First-principles data

CH₂CHCHCCH₂/NiSi(010) (Ni/Si-terminated, axis convention b < a < c) by RPBE//rev-vdW-DF2 (remark: the same calculation in rev-vdW-DF2 missed its lab check on binding energies) → ΔG of adsorption at 200 °C and a pressure of 10 Pa, harmonic adsorbate model -0.36 eV, ΔG of adsorption at 300 °C and a pressure of 10 Pa, harmonic adsorbate model -0.04 eV, ΔG of adsorption at 400 °C and a pressure of 10 Pa, harmonic adsorbate model 0.28 eV
ferroelectric Pca2_1 Hf₀.₅Zr₀.₅O₂(001) film sandwiched between Hf(0001) electrodes under short-circuit conditions, 8 cation planes thick, ordered alloy, hcp Hf strained to fit the film, abrupt single-domain model, polarization counted from cubic fluorite by r2SCAN+rVV10 (remark: not checked against measurements) → bulk value of the average out-of-plane cation–anion polar shift 0.29 Å
gas-phase reaction [Al(nPr)3]2 → 2 Al(nPr)3 by a collision-limit estimate on ωB97M(2)//PBE0-D3(BJ) (remark: not checked against measurements; at the collision or kT/h limit) → upper limit of log10 k∞ (k∞ in s⁻¹) at 400 °C 13.1
the reaction SiH4* → SiH3* + H* on Mo(110) precovered with 4.5 N(CH3)2 per nm², 1.12 nm² cell by RPBE//rev-vdW-DF2 (remark: not checked against measurements; the layer rearranges into a higher form than its reference, and a lower one may exist; an adsorbed state may be short-lived; it may split as it lands) → reaction energy for separately adsorbed reactants and products -0.98 eV
gas-phase reaction MoO2(iPr-amd)2 → MoO2(iPr-amd) + iPr-amd, iPr-amd: N,N'-diisopropylacetamidinato by r2SCAN-D4//PBE0-D3(BJ) (remark: not checked against measurements) → BDE at 298 K 278.0 kJ/mol
(2×1)-reconstructed Si(100) surface with each dimer atom capped by a single Cl, etch step (*Si)2(*SiCl)Si• + CCl4(g) → (*Si)2(*SiCl)SiCl + CCl3(g) (the dangling bond taking Cl from CCl4), 1.18 nm² cell by HSE06-D3(BJ)//r2SCAN+rVV10 with a ωB97M-V cluster correction (remark: r2SCAN+rVV10 missed its lab check on barriers; no saddle was found; semilocal DFT tends to lower or remove radicals' barriers) → overall activation energy (maximum energy rise from any state to any later state, desorption included) 0.27 eV
NH₃-mediated water attack that cleaves the Si–O bond of Si(OSiH₃)₂(CH₃)-OSiH₃ (a molecular model of a low-κ organosilicate) in aqueous solution, 3 further explicit waters, etchant at 1 mol/L, associative path by PBE0-D3(BJ)/SMD//B3LYP-D4 (remark: this method missed its lab check; the change with temperature is unreliable) → log10 k (Eyring, per bond, k in s⁻¹, 80 °C, 1 M etchant) -0.1
wurtzite AlN with Mg on 4.17% of the cation sites and Ge on 4.17% of the cation sites, stress-free, one quasi-random Al44Mg2Ge2N48 cell by r2SCAN+rVV10 (remark: not checked against measurements) → lattice parameter a 3.114 Å, lattice parameter c 4.990 Å
TaFeP [Pnma], r2SCAN structure, axes b < a < c by LAK → ballistic conductance per unit area across the (111) plane 0.212 ×10¹⁵ S/m²
Si-doped polar orthorhombic Hf₀.₅Zr₀.₅O₂ (Pca2₁) with Si on 6.25% of cation sites, (111) film at 0% biaxial strain, one quasi-random Hf15Zr15Si2O64 cell, uniform polarization reversal with the polar and spacer layers swapping roles by PBEsol (remark: the same calculation in r2SCAN+rVV10 missed its lab check; another path to the same state is lower; real films switch at far lower fields) → intrinsic switching field from the maximum slope of the energy path, forward 7.2 MV/cm, intrinsic switching field from the maximum slope of the energy path, backward 7.4 MV/cm
bare cobalt(0001), reaction MoF6 → MoF5* + F*, 0.84 nm² cell, gas at 10 Pa by transition-state theory on rev-vdW-DF2//r2SCAN+rVV10 (remark: this method missed its lab check on sticking probabilities; other bonds change too; the product can fall back, so it assumes a further step that takes 1 s) → lg(r_net / s⁻¹) per site, competing pathways excluded, T = 150 °C 1.4, lg(r_net / s⁻¹) per site, competing pathways excluded, T = 250 °C 0.2, lg(r_net / s⁻¹) per site, competing pathways excluded, T = 350 °C -1.9, lg(r_net / s⁻¹) per site, competing pathways excluded, T = 450 °C -3.3
HNEtMe adsorbed on bare cubic TaN(100), distorted, coverage 0.65 per nm², intact by r2SCAN+rVV10 (remark: the thin slab distorts; the surface is metastable, as it has a lower form) → d_min(N_ads-Ta_surf) 2.35 Å, maximum adsorption-induced C–N bond length change 0.032 Å, maximum adsorption-induced C–H bond length change -0.014 Å
am-Ga₂O₃, O atom (bonded to 3 Ga at 1.84 to 1.91 Å) (the higher in coupling of 2 such), defect-free, quenched sample 1 by HSE06 on r2SCAN geometries (remark: such values missed their lab check; a learned potential made the glass) → ¹⁷O NMR quadrupolar coupling parameter C_Q 5.71 MHz
amorphous indium gallium zinc oxide with an atomic ratio of In:Ga:Zn = 1:1:2, Ga atom (bonded to 4 O; 2.60 Å from the defect) at interstitial H (charge +1; as a hydroxyl; nearest metals Ga at 2.4 Å, Ga at 2.6 Å, In at 2.8 Å, Zn at 3.1 Å and In at 3.3 Å) by HSE06 on r2SCAN geometries (remark: such values missed their lab check; a learned potential made the glass) → nuclear quadrupole coupling constant C_Q of ⁷¹Ga -20.0 MHz
reaction Al(GeH₃)Cl₂(g) + e⁻ → AlCl₂(g) + GeH₃⁻(g) by PBE0-D3(BJ)//ωB97X-D3(BJ) (remark: not checked against measurements) → thermochemical onset at 0 K 1.30 eV
α-cristobalite SiO₂(101) with an F coverage of 4.9 nm⁻², reaction Si* + F* + SiH4(g) → SiH* + SiH3F(g) at a top Si atom (originally bonded to 3 O and 1 F), 1.63 nm² cell by HSE06-D3(BJ)//r2SCAN+rVV10 (remark: not checked against measurements) → ΔE_uptake of the ligand 0.27 eV
Σ3 (112) symmetric tilt grain boundary about the [1-10] axis in CsCl-type RuAl, with Zn substituting for Al, 1.15 solute atoms per nm² by PBEsol (remark: not checked against measurements) → segregation energy at the most favorable site relative to the corresponding bulk RuAl site, negative if segregating -0.28 eV
gaseous AlMe3(thf), name: trimethyl(tetrahydrofuran)aluminium by r2SCAN-D4//ωB97X-D3(BJ) (remark: not checked against measurements) → VIE 8.27 eV, adiabatic ionization energy 7.42 eV
head-to-tail 90° domain wall on the (011) plane in Pca21 Hf₀.₅Zr₀.₅O₂, a twin that exchanges b and c, by the operation (-a,c,b), cations ordered in planes that alternate along a by r2SCAN (remark: not checked against measurements) → domain wall energy density 546.9 mJ/m², barrier for rigid one-step wall motion, O staying in its cation tetrahedron 136.0 mJ/m², polarisation change across the wall, with oxygen remaining in its cation tetrahedron 73.6 μC cm⁻²
amorphous Ga-Zn oxide (Ga:Zn = 2:1), O atom (bonded to 2 Ga and 1 Zn at 1.83 to 2.05 Å), defect-free, quenched sample 2 by r2SCAN (remark: such values missed their lab check; a learned potential made the glass) → ¹⁷O NMR quadrupolar coupling parameter C_Q 4.82 MHz, EFG asymmetry parameter η 0.45
O2 adsorbed on Co/Si-terminated CoSi2(110) by rev-vdW-DF2 → d_min(O–Si), adsorbate O to surface Si 1.71 Å, d_O–O of the adsorbed species 1.50 Å
amorphous Ta₂O₅ with 4.7 OH per 100 Å² of surface, (ethylcyclopentadienyl)(pyrrolyl)ruthenium adsorbed, 1.27 nm² cell, gas at 10 Pa by transition-state theory on HSE06-D3(BJ)//r2SCAN+rVV10 (remark: not checked against measurements; one patch of a glass that a learned potential made; the slab has a lower form) → log10(θ) at adsorption-desorption equilibrium for the intact molecule, 250 °C, reactions ignored 0.0
interstitial O atom in a symmetric Pt(111)/amorphous ZrO₂/Pt(111) structure, 1.1 Å from the electrode's outer plane at interface 1, 9.9×10¹³ per cm² by PBEsol (remark: one site in one model; not checked against measurements) → formation energy with the electron reservoir at the electrode Fermi level and O₂ molecules as the atomic reservoir -1.58 eV
amorphous InGaO_x (In/Ga = 1/5), O atom (bonded to 3 Ga; 2.75 Å from the defect) at an O vacancy holding one H (charge +1; as H on metal; the missing O was bonded to 3 Ga; nearest metals Ga at 1.8 Å, Ga at 2.2 Å, Ga at 2.3 Å, Ga at 2.8 Å and Ga at 3.4 Å) by LAK on r2SCAN geometries (remark: such values missed their lab check; a learned potential made the glass) → ¹⁷O NMR quadrupolar coupling parameter C_Q 5.43 MHz